DFT results

Formula & Space group & System & Theory & Remark & Result \\
\hline
Ge(100)-(2×1):H, one H per surface dimer atom & - & reaction Ge-H* + MoO2Cl2 → Ge-Cl* + MoHO2Cl (ligand's swap with surface hydrogen), 1.28 nm² supercell & rev-vdW-DF2//r2SCAN+rVV10 & not checked against measurements & adsorption energy prior to reaction, negative for binding -0.38 eV; ΔE$_{rxn}$ from the separated reactants to the separated products 0.61 eV; energy of reaction from isolated reactants to adsorbed products, before any product desorbs 0.21 eV; ΔE$_{des}$ of the gaseous product 0.40 eV \\
β-silicon nitride & P6$_{3}$/m, no. 176 & P$_{\mathrm{Si}}$-O$_{\mathrm{i}}$ complex, lowest-energy configuration for each charge state & DD-r2SCAN & the supercell may bias an open shell's anisotropy; not checked against measurements & formation energy sensitivity to equibiaxial tensile strain in the (001) plane for the defect with charge 0, ∂E$_{form}$/∂ε -232 meV/%; lowest slope of formation energy vs. tensile strain among defect orientations, uniaxial stress along [100], charge 0 -93 meV/%; maximum ∂E$_{form}$/∂ε over orientations, uniaxial tension along [100] with lateral relaxation, charge state 0 -40 meV/% \\
Σ57 (227)[1-10] symmetric tilt grain boundary in fcc Cu & - & - & DFT-r2SCAN & a lower structure may exist & closest Cu-Cu approach 2.36 Å \\
wurtzite-structure (B4) CoO(0001) with 5.7 bridging OH per nm², standing in for the native oxide of cobalt & - & tetrakis(dimethylamido)hafnium adsorbed on a full inhibitor layer of aniline (bound by aniline + OH* → C6H6N* + H2O; 3.6 per nm²), surface cell area 1.40 nm² & rev-vdW-DF2//r2SCAN+rVV10 & not checked against measurements; this method nearly closes the oxide's gap & adsorption energy for molecular (undissociated) adsorption, negative if favorable -0.65 eV \\
hydroxylated (-111) surface of monoclinic ZrO$_{2}$ with 4.5 bridging OH groups per nm² & - & band of the bend of OH bonded to Hf and Zr (mixed with the Hf-O stretch of OH bonded to Hf and Zr; the 3rd highest in wavenumber of 3 such; one mode per cell) at the reacting site after the step O-H* + HfCl4 → O-HfCl3* + HCl, 1.3 nm² surface cell & rev-vdW-DF2 & such values missed their lab check in r2SCAN+rVV10; the product may have lower forms & vibrational frequency in the harmonic approximation 473 1/cm \\
fcc Cu(111)/TiC(001)/fcc Cu(111) junction with 4 atomic layers of rock-salt TiC & - & bottom layer first, near-coincidence cell with 5, 3 and 5 surface unit cells, strain no more than 1.8%, twist angles between neighbouring crystals' close-packed directions θ$_{1}$ = 14°, θ$_{2}$ = 14°, parallel lead orientations (no twin) & PBEsol + Landauer transport & the same calculation in r2SCAN missed its lab check on sharp joins of pure metals; an idealized interface & RA product 7.67 fΩ m²; average electron reflection coefficient 89.5 %; Landauer–Büttiker conductance per unit area 0.1168 ×10¹⁵ S/m² \\
zinc-blende BP & F-43m & Si on P's site, charge -1, no free-carrier scattering, 1e20 defects/cm³ & HSE06 (partly with r2SCAN force constants) + T-matrix and Boltzmann transport & the same calculation in r2SCAN missed its lab check on dopants that give free carriers; the change in the bonds probably reaches beyond the atoms calculated & lattice thermal conductivity κ$_{L}$ at 300 K for a boundary mean free path of 20 nm 34.6 W m⁻¹ K⁻¹; lattice thermal conductivity κ$_{L}$ at 300 K for a boundary mean free path of 100 nm 107 W m⁻¹ K⁻¹; lattice thermal conductivity κ$_{L}$ at 300 K for a boundary mean free path of 1000 nm 280 W m⁻¹ K⁻¹ \\
gaseous ZnCp2 & - & name: bis(cyclopentadienyl)zinc & binary-encounter-Bethe (BEB) theory on Hartree-Fock orbitals with an ωB97M-V threshold & not checked against measurements & peak electron-impact TICS 24.4 Å²; energy of the electron-impact ionisation cross-section maximum 74 eV \\
(001)Si/SiO$_{2}$ structure (model no. 4) & - & Si dangling bond (backed by three O) (charge 0; spin moment 1 μB; 3.3 Å into the amorphous SiO2 from the interface; nearest its centre are Si at 0.0 Å, O at 1.6 Å and O at 1.6 Å) in a stack & PBEsol on HSE06 geometries & atoms' shifts narrowly missed their lab check; one small model of the interface & initial-state contribution to the defect-induced Si 2p binding-energy shift of an atom 4.1 Å from the defect's center 0.00 eV \\
single Zn atom on free-standing ML 1H-MoSe$_{2}$ with one empty Se column & - & transition state for permeation through the layer & r2SCAN+rVV10 & - & out-of-plane distance from the center plane of the sheet 0.00 Å; Bader partial charge of zinc -0.16 e; atomic moment of zinc by Hirshfeld analysis 0.13 μB; total magnetization 2 μB; shortest zinc–molybdenum distance 2.34 Å; energy cost of deforming the sheet 3.55 eV \\
gaseous C2HF⁻ & - & doublet, anion of: fluoroacetylene & ωB97X-D3(BJ) & the ion is at best metastable & r(C–H) 1.089 Å; C–C distance 1.296 Å; r(C–F) 1.408 Å \\
ligand-exchange pathway from SiHCl$_{3}$ + AlI$_{3}$ to SiCl$_{3}$I + AlHI$_{2}$ in the gas phase & - & - & ωB97M-V//ωB97X-D3(BJ) & not checked against measurements & enthalpy barrier at 298 K with respect to the free reactants on the singlet potential energy surface 92.7 kJ mol⁻¹ \\
chlorinated monoclinic HfO2(-111), with 2.3 terminal Cl and 6.9 bridging Cl per nm² & - & surface Cl atom (bonded to 3 Hf; 1.0 Å below the surface's top heavy atom; one of 3 alike) & r2SCAN+rVV10 & - & shortest Cl–Hf bond length 2.50 Å; distance from Cl to its farthest bonded Hf neighbor 2.73 Å \\
V_O containing one H in amorphous In_5Ga_1Zn_6O_x & - & site mean & r2SCAN + transition-state theory & a learned potential made the glass; not checked against measurements; in r2SCAN it would probably ionise first at some sites & log10 of the jump rate in Hz at 100 °C, lowest-barrier H hop between metal neighbours, charge state +1 -5.4; log10 of the jump rate in Hz at 250 °C, lowest-barrier H hop between metal neighbours, charge state +1 -0.2; log10 of the jump rate in Hz at 400 °C, lowest-barrier H hop between metal neighbours, charge state +1 2.8 \\
gaseous SiMe2(nPr) & - & name: dimethyl(propyl)silicon & ωB97X-D3(BJ) & - & energy of zero-point vibrations 4.583 eV \\
Ag at the Σ9 (114)[1-10] symmetric tilt grain boundary in bcc Mo & - & one solute atom per 0.84 nm² & DFT-r2SCAN & not checked against measurements & free-surface segregation energy, ΔE$_{seg}$^FS, relative to substitutional solute in bulk Mo, for the lowest-energy site on either fracture surface (negative = segregation favored) -2.61 eV \\